First-principles data

Calculations on tetragonal Ge2Sn3ZnO6 (P4mm, tetragonal) with rev-vdW-DF2 yield a calculated E_gap of 0.93 eV. With HSE06, we obtain for cubic W5Nb3 (Im-3m, cubic) a lowest optical-branch frequency at the BZ center (negative for an imaginary mode) of 147.5 cm-1.